First-principles data

CdPbSSe [P4/mmm]
functional: MACE-MPA-0 (machine-learned potential)
shear modulus (VRH average): 24.46 GPa
modulus of elasticity (Hill average): 63.04 GPa
c11: 83.27 GPa
c12: 42.71 GPa
c13: 25.26 GPa
c33: 94.37 GPa

AuYS2O8 [Amm2]
functional: MACE-MPA-0 (machine-learned potential)
shear modulus (VRH average): 10.81 GPa
modulus of elasticity (Hill average): 29.58 GPa
νH: 0.368
polycrystalline longitudinal sound velocity: 3.458 km/s
polycrystalline shear wave velocity: 1.578 km/s
Debye temperature ΘD from the average sound velocity: 213.6 K

ordered ZnSe0.5Te0.5 [Pm]
functional: Stillinger-Weber (force field)
shear modulus (VRH average): 31.62 GPa
modulus of elasticity (Hill average): 83.14 GPa
νH: 0.315
polycrystalline longitudinal sound velocity: 4.623 km/s
polycrystalline shear wave velocity: 2.404 km/s
Debye temperature ΘD from the average sound velocity: 271.8 K

VTiHf2O8 [C2/m]
functional: PET-OMat-S (machine-learned potential)
shear modulus (VRH average): 102.3 GPa
modulus of elasticity (Hill average): 264.4 GPa
νH: 0.292
polycrystalline longitudinal sound velocity: 7.082 km/s
polycrystalline shear wave velocity: 3.838 km/s
Debye temperature ΘD from the average sound velocity: 562.8 K

rock-salt InN [Fm-3m], at 3 GPa
functional: GFN1-xTB (tight binding)
shear modulus (VRH average): 77.51 GPa
modulus of elasticity (Hill average): 196.2 GPa
ΔH relative to the wurtzite (B4) phase: 69.47 meV atom⁻¹

ordered Mg0.25Zn0.75Se [Pm-3m]
functional: PBE
shear modulus (VRH average): 33.85 GPa
modulus of elasticity (Hill average): 87.00 GPa
c11: 111.5 GPa
c12: 45.44 GPa
c44: 34.40 GPa
νH: 0.285

ScGaN2 [P4/mmm], on the lattice of ScInN2
functional: PBE
shear modulus (VRH average): 75.27 GPa
modulus of elasticity (Hill average): 179.2 GPa
c11: 250.6 GPa
c12: -32.29 GPa
c13: 75.70 GPa
c33: 129.2 GPa

Cu3AuGe4 [P2/m]
functional: PET-OMAD-S (machine-learned potential)
shear modulus (VRH average): 22.75 GPa
modulus of elasticity (Hill average): 63.67 GPa

ZnCuO2 [R3m]
functional: MACE-MPA-0 (machine-learned potential)
shear modulus (VRH average): 23.05 GPa
modulus of elasticity (Hill average): 64.96 GPa
c11: 171.2 GPa
c12: 106.5 GPa
c13: 84.22 GPa
c33: 182.0 GPa

BiIn2Cu2 [P3m1]
functional: PET-OMat-S (machine-learned potential)
shear modulus (VRH average): 10.50 GPa
modulus of elasticity (Hill average): 29.72 GPa
c11: 73.12 GPa
c12: 57.31 GPa
c13: 47.96 GPa
c33: 73.04 GPa

GaIn2Sb3 [Cm]
functional: MACE-MPA-0 (machine-learned potential)
shear modulus (VRH average): 19.94 GPa
modulus of elasticity (Hill average): 51.89 GPa
νH: 0.301
HV (empirical estimate): 3.012 GPa
polycrystalline longitudinal sound velocity: 3.593 km/s
polycrystalline shear wave velocity: 1.917 km/s

Zr5NbN6 [C2/m]
functional: PET-MAD-S 1.6 (machine-learned potential)
shear modulus (VRH average): 115.2 GPa
modulus of elasticity (Hill average): 293.6 GPa
νH: 0.274
polycrystalline longitudinal sound velocity: 7.113 km/s
polycrystalline shear wave velocity: 3.966 km/s
Debye temperature ΘD from the average sound velocity: 574.9 K

yellow thallium iodide
functional: optB88-vdW
shear modulus (VRH average): 7.13 GPa
modulus of elasticity (Hill average): 18.73 GPa
νH: 0.314

wurtzite aluminum phosphide
functional: GFN1-xTB (tight binding)
shear modulus (VRH average): 36.86 GPa
modulus of elasticity (Hill average): 93.80 GPa
c11: 122.9 GPa
c12: 48.36 GPa
c13: 33.71 GPa
c33: 140.2 GPa

rocksalt yttrium phosphide [Fm-3m]
functional: MACE-MPA-0 (machine-learned potential)
shear modulus (VRH average): 62.25 GPa
modulus of elasticity (Hill average): 152.8 GPa
c11: 215.4 GPa
c12: 32.50 GPa
c44: 47.90 GPa

ordered Sn0.5Ge0.25Si0.25 [P-4m2]
functional: LDA
shear modulus (VRH average): 40.20 GPa
modulus of elasticity (Hill average): 98.77 GPa
c11: 119.9 GPa
c12: 21.09 GPa
c13: 40.95 GPa

SnPdSb2 [R3m]
functional: PET-OMat-S (machine-learned potential)
shear modulus (VRH average): 7.23 GPa
modulus of elasticity (Hill average): 20.69 GPa
c11: 60.60 GPa
c12: 41.40 GPa
c13: 43.97 GPa
c33: 73.89 GPa

Pb6ZnTe7 [R-3m]
functional: GFN1-xTB (tight binding)
shear modulus (VRH average): 24.84 GPa
modulus of elasticity (Hill average): 67.74 GPa
c11: 111.6 GPa
c12: 59.75 GPa
c13: 74.44 GPa
c33: 106.6 GPa

Ga2AlN3 [P3m1]
functional: PBEsol
shear modulus (VRH average): 110.2 GPa
modulus of elasticity (Hill average): 277.6 GPa
c11: 375.8 GPa
c12: 118.5 GPa
c13: 85.22 GPa

GaAlNAs [Pmc21]
functional: MACE-MPA-0 (machine-learned potential)
remark: doubtful: it relaxed to a cell whose proportions differ from the given one's by over 8%
shear modulus (VRH average): 36.02 GPa
modulus of elasticity (Hill average): 95.07 GPa

AlAgCoTi [P4mm]
functional: MACE-MPA-0 (machine-learned potential)
shear modulus (VRH average): 53.30 GPa
modulus of elasticity (Hill average): 139.8 GPa
c11: 174.0 GPa
c12: 87.64 GPa
c13: 102.5 GPa
c33: 182.0 GPa

Ba2SnTiO6 [Fm-3m], at 3 GPa
functional: PBEsol+SOC
shear modulus (VRH average): 109.0 GPa
modulus of elasticity (Hill average): 271.9 GPa
c11: 321.6 GPa
c12: 108.7 GPa
c44: 110.7 GPa

ZrSi2C3 [P6_3mc]
functional: PET-MAD-S 1.6 (machine-learned potential)
shear modulus (VRH average): 58.45 GPa
modulus of elasticity (Hill average): 157.6 GPa
c11: 331.3 GPa
c12: 92.43 GPa
c13: 77.35 GPa
c33: 408.4 GPa

ScInN2 [P4/mmm]
functional: r²SCAN
shear modulus (VRH average): 126.5 GPa
modulus of elasticity (Hill average): 312.8 GPa
c11: 395.1 GPa
c12: 75.01 GPa
c13: 130.7 GPa

zinc-blende AlAs [F-43m]
functional: PBE
shear modulus (VRH average): 39.64 GPa
modulus of elasticity (Hill average): 99.43 GPa
energy difference ΔE with respect to the P63/mmc phase: -243.2 meV atom⁻¹
experiment: shear modulus 42.4 GPa, Young's modulus 116 GPa

ordered Ta0.25Nb0.75C [C2/m]
functional: PET-OMat-S (machine-learned potential)
shear modulus (VRH average): 161.6 GPa
modulus of elasticity (Hill average): 409.4 GPa
νH: 0.267
polycrystalline longitudinal sound velocity: 7.406 km/s
polycrystalline shear wave velocity: 4.178 km/s
Debye temperature ΘD from the average sound velocity: 615.1 K

InAl2As3 [P3m1], on the lattice of GaAl2As3
functional: PET-MAD-S 1.6 (machine-learned potential)
shear modulus (VRH average): 33.49 GPa
modulus of elasticity (Hill average): 88.99 GPa
c11: 137.7 GPa
c12: 63.66 GPa
c13: 55.96 GPa
c33: 153.0 GPa

Ga3Y [Pm-3m]
functional: MACE-MPA-0 (machine-learned potential)
shear modulus (VRH average): 40.62 GPa
modulus of elasticity (Hill average): 100.2 GPa
c11: 107.3 GPa
c12: 40.14 GPa
c44: 46.12 GPa
νH: 0.233

Ag4Pt [Immm]
functional: EAM (force field)
shear modulus (VRH average): 38.92 GPa
modulus of elasticity (Hill average): 105.6 GPa

Tl2SbBi [P-4m2]
functional: SevenNet-l3i5 (machine-learned potential)
shear modulus (VRH average): 4.12 GPa
modulus of elasticity (Hill average): 11.72 GPa
c11: 29.13 GPa
c12: 21.92 GPa
c13: 23.76 GPa
c33: 31.44 GPa

Cd2BeS2Se [P3m1]
functional: PBE
shear modulus (VRH average): 13.05 GPa
modulus of elasticity (Hill average): 36.28 GPa
c11: 63.09 GPa
c12: 48.42 GPa
c13: 40.47 GPa

Pb2CGe [R3m]
functional: PET-OMat-S (machine-learned potential)
shear modulus (VRH average): 16.28 GPa
modulus of elasticity (Hill average): 43.74 GPa
c11: 63.51 GPa
c12: 31.00 GPa
c13: 39.16 GPa
c33: 79.20 GPa